Computed values

With r²SCAN with semicore states, we obtain for an O atom (bonded to 4 In at 2.12 to 2.32 Å) in amorphous indium gallium zinc oxide with an atomic ratio of In:Ga:Zn = 3:1:1 (undefected host, quenched structure no. 6) (remark: such values missed their lab check; a learned potential made the glass) a NQCC C_Q for ¹⁷O of -3.10 MHz.
Calculations on an O atom (bonded to 3 Ga; 3.06 Å from the defect) (the higher in coupling of 2 such) at an O vacancy (charge 0; the missing O was bonded to 1 In and 2 Ga; nearest metals In at 1.8 Å, Ga at 1.8 Å, Ga at 3.0 Å, Ga at 3.1 Å and Ga at 3.5 Å) in a-InGaO (In:Ga = 1:5) with r2SCAN (remark: such values missed their lab check; a learned potential made the glass) yield a NQCC C_Q for ¹⁷O of 5.16 MHz and a quadrupolar asymmetry parameter ηQ of 0.29.